| Crystal | Symmetry | Case | Method | Remark | Result |
|---|---|---|---|---|---|
| Sn2Pb5Se7 | No. 71 | neutral antisite tin on the selenium sublattice (Sn(Se)) (site 4 of 4), 28-atom supercell, elemental reference states | DFT-HSE06 | doubtful: it includes the strain energy of another functional's geometry | defect formation energy 3.0 eV |
| In5Rh4Ir | No. 123 | (101) slab, t_film = 12.2 Å | MACE-MPA-0 (machine-learned potential) | - | surface energy 1.7 J/m2 |
| Cu3La | No. 194 | - | PET-OMat-S (machine-learned potential) | - | elastic constant C44 31.35 GPa; highest zone-centre vibration of the computed cell 203.8 cm⁻¹; Poisson's ratio (Hill average) 0.397 |
| Sn6CuAu3Ni2 | No. 162 | (11-20) slab, t_film = 7.2 Å | HSE12 | - | computed band gap 0.0 eV |